DFT results

cubic silver (Ag) [Fm$\bar{3}$m], H–vacancy complex, H next to 5 Ag; r2SCAN+rVV10 on rescaled r2SCAN geometries; vacancy trapping energy of interstitial hydrogen neglecting zero-point energy (positive when trapping is favorable): 0.21 eV; energy released when the vacancy captures an interstitial H atom (positive if exothermic, with r²SCAN zero-point correction): 0.19 eV
an isolated pair of neutral Cd and Hg atoms, lowest electronic state found, positive if the Hg end is positive; scalar-relativistic r2SCAN; dipole at 0.4 Å internuclear separation: 1.07 D; dipole at 0.45 Å internuclear separation: -1.37 D; dipole at 0.5 Å internuclear separation: -1.04 D; dipole at 0.6 Å internuclear separation: 1.62 D; dipole at 0.7 Å internuclear separation: 0.17 D; dipole at 0.8 Å internuclear separation: 0.03 D
Ge [Fd-3m], 90° Shockley partial, Burgers vector 1/6⟨112⟩, line along ⟨110⟩, glide plane (111), core structure: glide set, with the single-period reconstruction, dipole array with cores 20 Å apart; dielectric-dependent r2SCAN hybrid on r2SCAN geometries (remark: not checked against measurements); E$_{core}$ + E$_{el}$ + E$_{SF}$ per unit length of dislocation: 0.540 eV/Å
nitrogen-on-oxygen substitutional defect in amorphous indium-gallium-zinc oxide (In:Ga:Zn molar ratio of 1:3:2), at an O site originally bonded to Ga at 1.86 Å, Ga at 1.89 Å, In at 2.19 Å; HSE06 (remark: a learned potential made the glass; not checked against measurements, and a related check on crystals missed; a single hole may be bound too weakly; one site in one model; includes a lasting rearrangement of the glass); donor ionization energy (+1/0): 0.80 eV; donor level (+1/0) above E$_{v}$: 2.02 eV
Si/Ti-terminated Ti$_{5}$Si$_{3}$(0001) with adsorbed Si$_{2}$Cl$_{6}$; detailed balance with unit sticking on optB88-vdW//rev-vdW-DF2 (remark: the same calculation in rev-vdW-DF2 missed its lab check on binding energies; the program warned about an electronic state; some starts fell apart, so it may be short-lived); base-10 logarithm of the desorption rate constant in s⁻¹ at 200 °C: 4.9; base-10 logarithm of the desorption rate constant in s⁻¹ at 300 °C: 7.0; base-10 logarithm of the desorption rate constant in s⁻¹ at 400 °C: 8.4
elementary step CH$_{3}$CH* → CH$_{2}$CH* + H* at the Al/Co-terminated (110) surface of CoAl; rev-vdW-DF2 (remark: not checked against measurements); reaction energy for separately adsorbed reactants and products: -0.47 eV
OH-terminated α-Al$_{2}$O$_{3}$(0001) with a bridging-OH coverage of 15.3 per nm², reaction OH* + aniline → NHPh* + H2O (surface group's replacement), 1.37 nm² cell; ωB97M-V//r2SCAN+rVV10 (remark: not checked against measurements; a higher saddle may lie on the way; a lower path may exist; the product isn't quite the equation's); transition-state energy relative to the adsorbed state: 3.00 eV; apparent barrier referenced to separated reactants: 2.27 eV; activation energy of the reverse reaction starting from the adsorbed products: 0.84 eV; energetic span of the reaction path, desorption included (largest rise from any state to a later one): 3.40 eV
S at the Σ13 (320)[001] symmetric tilt grain boundary in fcc Cu, substituting for Cu, 1.45 solute atoms per nm²; r2SCAN; shortest S–Cu interatomic distance: 2.23 Å; Bader-analysis charge state of the sulfur solute (negative = electrons gained): -0.81 e; segregation-induced normal expansion of the grain boundary, relative to the undecorated boundary: 0.01 Å
bare W(110), reaction AlEt3 → AlEt2* + Et* (AlEt3 = triethylaluminium) at a full inhibitor layer of (dimethylamino)trimethylsilane (bound by SiMe3(NMe2) → SiC5H14N* + ½ H2; 2.0 per nm²), 1.48 nm² cell, gas at 10 Pa; transition-state theory on r2SCAN+rVV10 (remark: not checked against measurements; from a constrained structure, not a true saddle; the product can fall back, so it assumes a further step that takes 1 s; the top may be a constrained point on the way into the layer; with estimated vibrations); log10 of the site-normalised net rate (s⁻¹) at 150 °C, parallel reactions not considered: -1.6; log10 of the site-normalised net rate (s⁻¹) at 250 °C, parallel reactions not considered: -1.9; log10 of the site-normalised net rate (s⁻¹) at 350 °C, parallel reactions not considered: -3.8
short-circuited TiN(111)/Hf$_{0.5}$Zr$_{0.5}$O$_{2}$(001)/TiN(111) capacitor with a polar Pca2_1 film and Ti-terminated electrodes, 8 cation planes thick, ordered alloy, rock-salt TiN strained to fit the film, abrupt single-domain model, polarization counted from cubic fluorite, with 1/2 O removed for each outermost cation at its top interface, at the top electrode; PBEsol with a finer k-mesh on r2SCAN+rVV10 geometries (remark: the same calculation in r2SCAN+rVV10 missed its lab check; includes any change in the interface's bonding); change in electron Schottky barrier height on polarization reversal (P away from minus toward the electrode): 0.34 eV
pristine am-InGaZnO$_{4}$ surface, C atom (bonded to 3 C and Ru; one of 2 alike) of intact adsorbed Ru(EtCp)2, coverage 0.86 per nm²; r2SCAN ΔSCF on r2SCAN+rVV10 geometries (remark: not checked against measurements; one small patch, and a learned potential made the glass; a bond of the surface opens); core-level C 1s binding-energy shift (relative to C bonded to 3 C and Ru in gaseous Ru(EtCp)2): 1.39 eV; initial-state part of the C 1s shift (relative to C bonded to 3 C and Ru in gaseous Ru(EtCp)2): 2.24 eV; final-state (screening) part of the C 1s shift (relative to C bonded to 3 C and Ru in gaseous Ru(EtCp)2): -0.85 eV
CoF$_{2}$(ads) on CoSi$_{2}$(111) with Si termination; RPBE//rev-vdW-DF2 (remark: the same calculation in rev-vdW-DF2 missed its lab check; some starts fell apart, so it may be short-lived); energy of adsorption (negative = exothermic): -2.16 eV; formation energy w.r.t. Co(s) + HF(g) + H$_{2}$(g): -0.27 eV
W_2 cluster on uncovered β-Si$_{3}$N$_{4}$(0001), unreacted with the surface; PBEsol (remark: the same calculation in r2SCAN+rVV10 missed its lab check; an atom lies within the surface; rests on an intact structure that is metastable against reacting with the surface; the surface is metastable, as it has a lower form; the flat form isn't level); energy of the heaped or upright form less the flat-lying form: -0.34 eV
NaCl-type AlN with Ga substituting 66.7% of the cations, stress-free, one quasi-random Ga32Al16N48 cell; r2SCAN+rVV10; mean q$_{B}$(Al): 2.53 e; mean q$_{B}$(Ga): 1.78 e; mean q$_{B}$(N): -2.03 e
an isolated pair of neutral Tc and I atoms, lowest electronic state found, spin-unrestricted; scalar-relativistic ωB97M-V (remark: unlike r2SCAN's); number of unpaired electrons (n$_{α}$ − n$_{β}$) at r = 1.5 Å: 0.00; number of unpaired electrons (n$_{α}$ − n$_{β}$) at r = 1.6 Å: 4; number of unpaired electrons (n$_{α}$ − n$_{β}$) at r = 2.4 Å: 4
initially bare bixbyite In2O3(111), after adsorbing 1.7 HF per nm², 1.78 nm² cell; r2SCAN+rVV10; initial-state mean Bader charge of the surface oxygen atoms that go on to bond 1 added H: -1.24 e; post-modification mean Bader charge of surface O bound to 1 added H: -1.26 e; avg. O-In back bond length, surface before modification, intact bonds, surface O with 1 added H: 2.138 Å; mean interatomic distance along intact O–In back bonds in the modified surface, for surface O binding 1 added H: 2.341 Å